{"formula": "KMn4Sn2", "sg": "I4/mcm", "xc": "PBE", "formation energy from the elements [eV per atom]": 0.21}
{"formula": "CdSnS3", "sg": "R32", "xc": "SevenNet-0 (machine-learned potential)", "formation energy from the elements [eV per atom]": -0.38}
{"formula": "Y2MnFePb2", "sg": "P-4m2", "xc": "r²SCAN", "net spin moment [Bohr magnetons per atom]": 1.09}
{"formula": "InHF2", "sg": "P4/mmm", "xc": "HSE06@PBE", "calculated bandgap energy [eV]": 2.26}
{"formula": "CsNaO8I2", "sg": "R-3m", "xc": "revPBE+D3(BJ)", "volume [Å³ per atom]": 19.4}
{"formula": "In3PSb2", "sg": "I4/mmm", "case": "at 1 GPa", "xc": "PET-MAD-S 1.6 (machine-learned potential)", "volume [Å³ per atom]": 25.3}
{"formula": "LaAlO3", "sg": "I4/mcm", "experiment": "LaAlO3 (perovskite, R-3c): band gap 5.6 eV", "xc": "HSE06@PBE", "calculated direct band gap [eV]": 5.364}
{"formula": "Sn4ZrSe10", "sg": "P-3m1", "xc": "LDA", "remark": "doubtful: it includes the strain energy of another functional's geometry", "formation energy from the elements [eV per atom]": -0.52}
{"formula": "SrCaRe2Bi4", "sg": "P4mm", "xc": "PBE", "formation energy from the elements [eV per atom]": 0.10}
{"formula": "ordered Sc0.5In0.5N", "sg": "P4/mmm", "xc": "PBEsol", "remark": "without LO-TO splitting", "ω_max(Γ) [cm⁻¹]": 507}
{"formula": "Ti3P2Se3", "sg": "P-62m", "xc": "WC", "density of states within about 0.2 eV of the Fermi energy [states/eV per atom]": 0.458}
{"formula": "Mn", "sg": "Im-3m", "experiment": "Mn (I-43m): shear modulus 76.52 GPa (298 K)", "xc": "PBE", "remark": "not the ground state", "density of states within about 0.2 eV of the Fermi energy [states/eV per atom]": 2.055, "Fermi velocity averaged over the Fermi surface [10⁵ m/s]": 2.605, "spin polarisation near the Fermi level [%]": 53.41, "G_VRH [GPa]": 57.53, "single-crystal elastic constant C12 [GPa]": 238.9, "single-crystal elastic constant C44 [GPa]": 141.7}